Computed values

HSE06+D3(BJ)//r²SCAN+rVV10 run on Cu_2/Si0.5Ge0.5(100)-(2×1) with each surface dimer atom capped by one H, not reacted with the substrate (remark: the same calculation in r2SCAN+rVV10 missed its lab check; an atom lies within the surface; rests on an intact structure that is metastable against reacting with the surface) finished: energy of the heaped or upright form less the flat-lying form = 0.35 eV
r²SCAN+rVV10//rev-vdW-DF2 run on SiHCl3 adspecies on the Si-terminated (011) surface of IrSi (cell axes b < a < c) (remark: the same calculation in rev-vdW-DF2 missed its lab check on binding energies) finished: harmonic Gibbs free energy of adsorption at 10 Pa and 200 °C = 0.63 eV, harmonic Gibbs free energy of adsorption at 10 Pa and 300 °C = 0.87 eV, harmonic Gibbs free energy of adsorption at 10 Pa and 400 °C = 1.10 eV
DFT-r2SCAN run on amorphous indium gallium oxide with an atomic In:Ga ratio of 1:1, O atom (bonded to 3 In at 2.02 to 2.16 Å), quenched structure 1, no defects (remark: such values missed their lab check; a learned potential made the glass) finished: NQCC C_Q for ¹⁷O = 6.21 MHz, η (EFG) = 0.46
r²SCAN+rVV10 run on HBr adsorbed on aminated monoclinic HfO2(001), with 3.8 bridging NH2 and 3.8 bridging OH per nm², coverage 0.95 per nm², intact (remark: the surface is metastable, as it has a lower form; at best metastable, as a reacted form is lower in r2SCAN+rVV10) finished: sum of the net atomic Bader charges over the adsorbate = 0.02 e, adsorbate-induced shift of the vacuum level = -0.17 eV
ωB97M-V//ωB97X-D3(BJ) run on gaseous InMe(SMe), name: (methanethiolato)(methyl)indium (remark: not checked against measurements) finished: vertical ionisation energy (VIE) = 7.25 eV, adiabatic ionization energy = 6.32 eV, VEA = 1.37 eV, electron affinity E(optimized neutral) − E(optimized anion) = 1.86 eV, first VDE of the corresponding monoanion = 2.12 eV
B3LYP-D4/C-PCM run on first transition state in the aqueous cleavage of the Si-O bond of Si(OH)3-OH by HF with HCl, 3 further explicit waters, etchant at 1 mol/L, its parts already together, associative path; at this point: Si-F forms and H transfer finished: Si–O distance to the leaving group = 1.680 Å, imaginary frequency magnitude = 170 cm⁻¹, r(Si–F, forming) = 2.111 Å, angle of the bond being formed to the leaving-group bond = 82 degrees
optB88-vdW//r²SCAN+rVV10 run on bare TiN(100) slab, inhibitor layer of butylamine (bound by BuNH2 → C4H10N* + ½ H2), A = 1.78 nm² per cell (remark: r2SCAN+rVV10 missed its lab check on layers' densities and losses) finished: maximum coverage before sites run out or added molecules gain over 0.5 eV less than the first = 5.6 molecules per nm²
r²SCAN+rVV10 run on hydrogenated amorphous silicon nitride (SiN:H) with 20% H (modelled as Si44N62H26), reaction Si-N + NH3 → Si-NH2 + H-N of one molecule with one Si-N bond, at one 1.71 Å bond picked as typical, with the attacked Si bonded to 4 N, and the leaving N to 3 Si at angles of 111° and 131° to the bond (remark: the glass is a bond-switching model; the attacked bond doesn't fully break) finished: ZPE correction to the TS energy (relative to the gas-phase molecule and the empty glass) = 0.03 eV
r²SCAN ΔSCF run on InGaZnO4 (P2/m, monoclinic), pair made of Al substituting for Zn and F in an interstitial position, Ga and Zn ordered in rows, charge 0, atom: F with 1 Al at 1.83 Å, 1 Ga at 1.90 Å, 1 Zn at 2.11 Å and 3 O at 2.28 to 2.33 Å, part of the defect (remark: such values missed their lab check, which had only other elements) finished: ΔEB(F 1s) relative to F_O (q = +1) = -0.58 eV, initial-state contribution to the F 1s core-level shift relative to substitutional F on the O site in charge state +1 = -1.19 eV, final-state contribution to the F 1s core-level shift relative to F on the O site in charge state +1 = 0.61 eV
optB88-vdW//rev-vdW-DF2 run on reaction OH* → H* + O* on Al-terminated RuAl(100) precovered with 20.5 O per nm², in-plane cell area 1.07 nm² (remark: the same calculation in rev-vdW-DF2 missed its lab check on clean surfaces' barriers; the layer has a lower arrangement that the search missed; the barrier may be too high, as the path starts above the reactants' lowest state; the saddle has no imaginary mode on a rigid slab; the surface itself rearranges; may include a further rebuilding of the surface) finished: difference in gas-referenced transition-state energy between the covered and clean surfaces (covered − clean) = 0.59 eV
DFT-r2SCAN run on amorphous In-Ga-Zn oxide (In:Ga:Zn = 3:2:1), O atom (bonded to 1 In and 2 Ga; 2.60 Å from the defect) at interstitial H (charge -1; as a hydroxyl; nearest metals Zn at 2.3 Å, In at 2.5 Å, Ga at 2.6 Å, In at 2.8 Å and In at 3.4 Å) (remark: such values missed their lab check; a learned potential made the glass; it may ionize in a larger cell; metals trap two of the electrons, and in HSE06 such forms are almost never as stable as charge +1) finished: NQCC C_Q for ¹⁷O = 3.10 MHz, η (EFG) = 0.67
optB88-vdW//rev-vdW-DF2 run on CCCCC* fragmentation step giving CCC* + C2* on an Mo(321) slab (remark: not checked against measurements) finished: ΔEr (each adsorbed species calculated separately) = -0.60 eV
PBEsol on rescaled r²SCAN geometries run on NbSi2 (P6222, hexagonal), suspended (0001)-oriented film, 0.22 nm in thickness,, thickness 1 ML, temperature 300 K, current direction [11-20] (remark: not checked against measurements; another spin state competes) finished: G_ball/W = 5.54 G₀/nm, Sharvin conductance per unit area = 1.96 ×10¹⁵ S/m², ballistic conductance per unit area relative to bulk = 5.45, fraction of bulk conductivity at the same constant scattering time = 8.37, majority-spin ballistic conductance fraction G_maj/(G_maj + G_min) = 52 %
DFT-HSE06 run on P42/nmc tetragonal HfO2, Sm on 12.5% of cation sites, compensating O vacancies on 3.12% of O sites, relaxed lattice parameters and positions (zero stress), one Hf28Sm4O62 SQS, no configurational averaging (remark: the same calculation in r2SCAN+rVV10 missed its lab check; the tetragonal cell is distorted, and is tetragonal only on average; nearer to cubic than to tetragonal) finished: mean static relative permittivity at constant strain = 30.0, lowest principal static dielectric constant at constant strain = 24.4, ε2^S (static, ε1^S ≤ ε2^S ≤ ε3^S, principal values) = 29.1, largest principal static dielectric constant at fixed strain = 36.6
r²SCAN+rVV10//PBE0-D3(BJ) run on gas-phase reaction Ir(Me-amd)(CO)2 → Ir(CO)2 + Me-amd, Me-amd: N,N'-dimethylacetamidinate (remark: not checked against measurements; spin-orbit coupling is treated only roughly) finished: enthalpy change for the reaction at 298 K = 413.7 kJ/mol
HSE06 on r²SCAN geometries run on β-Ga2O3 (C2/m) with Ta on 4.17% of the Ga sites (1.6×10²¹ cm⁻³), periodic array of neutral dopants, site beside 6 O, at the undoped r2SCAN lattice, no spin-orbit coupling (remark: this method missed its lab check) finished: Fermi level position with respect to the valence band edge (EF − Ev) = 5.495 eV, increase in the optical absorption threshold energy = 1.370 eV, optical effective mass of the conduction electrons = 0.464 m_0, plasma energy Ep without background dielectric screening = 2.17 eV
HSE06-D3(BJ)//r²SCAN+rVV10 run on non-crystalline Si3N4 with 4.3 surface NH2 and 4.3 surface NH per square nanometer, reaction N-H* + HfCp(NMe2)3 → N-Hf(C5H5)(NMe2)2* + HNMe2 (HfCp(NMe2)3 = (cyclopentadienyl)tris(dimethylamido)hafnium) at a full inhibitor layer of butanal (bound by butanal → C4H8O*; 0.9 per nm²), A = 1.16 nm² per cell (remark: not checked against measurements; its edge-sharing tetrahedra may be unusually reactive; one patch of a glass that a learned potential made; the slab has a lower form) finished: transition-state energy relative to the separated reactants = -0.49 eV, reaction barrier from the adsorbed state = 0.79 eV, ΔE‡ shift of the TS level by the inhibitor (inhibited − uninhibited, best site on each) = 0.11 eV, ΔE_rxn (separated reactants → adsorbed products) = -1.12 eV, reaction energy between isolated reactants and isolated products = -0.95 eV
r²SCAN with HSE06 band edges run on cubic Sc2O3 (Ia-3), Ga on Sc's site, on the 8a site with 6 O neighbours at a mean 2.12 Å (remark: a lower state may be missing) finished: maximum stable charge state, q_max = 0.00 e, lowest value of q among the stable charge states = -2 e
optB88-vdW//rev-vdW-DF2 run on SiH3N(CH3)2* dissociation to SiH2N(CH3)2* and H* on C54-phase TiSi2(131) with mixed Si/Ti termination (indexed with a < b < c) (remark: not checked against measurements) finished: ΔEr (each adsorbed species calculated separately) = -0.63 eV
LAK run on Cl on O's site in a stack of orthorhombic Hf0.5Zr0.5O2 between W(001) electrodes with 6.0 more O per nm², 1.5 Å from the electrode's outer plane at interface 1, at a site bonded to 1 W + 2 Zr, 7.5×10¹³ per cm² (remark: one site in one model; the defect moves or rebonds away from this site) finished: Bader charge transfer from defect to electrode, in electrons gained by the electrode = 0.45, net atomic charge of Cl from Bader analysis = -0.75 e
RPBE//rev-vdW-DF2 run on CCHCO adsorbed on Ir(211) (remark: the same calculation in rev-vdW-DF2 missed its lab check) finished: formation energy referenced to gas-phase CH4, H2O and H2 = 4.26 eV
DFT-r2SCAN run on amorphous indium zinc oxide with an atomic In:Zn ratio of 1:1, Zn atom (neighbours O at 1.96, 1.98, 1.98 and 2.04 Å; H at 1.71 Å; nearest metal Zn at 2.71 Å; 1.71 Å from the defect) at interstitial H (charge 0; as H on metal; nearest metals Zn at 1.7 Å, In at 2.1 Å, Zn at 2.4 Å, Zn at 2.9 Å and In at 3.0 Å) (remark: a learned potential made the glass; the structure isn't a minimum in HSE06; the isotropic part lacks core polarization; this form is never the stable one in HSE06) finished: ⁶⁷Zn isotropic hyperfine parameter A_iso = -55.8 MHz, ⁶⁷Zn hyperfine principal value (smallest in magnitude) = -38.2 MHz, ⁶⁷Zn hyperfine tensor eigenvalue of second-largest magnitude = -56.0 MHz, largest-magnitude ⁶⁷Zn A-tensor principal component = -73.1 MHz
B2GP-PLYP-D3(BJ)//ωB97X-D3(BJ) run on POF → PO + F (gas phase) (remark: not checked against measurements) finished: bond dissociation energy (BDE) at 0 K = 5.52 eV
r²SCAN+rVV10 run on wurtzite AlN with La on 8.33% of the cation sites, (0001) film at -1% biaxial strain, one quasi-random Al44La4N48 cell finished: density = 3.814 g cm⁻³, effective polar phonon frequency normal to the c axis = 603 cm⁻¹, effective polar phonon frequency along the c axis = 543 cm⁻¹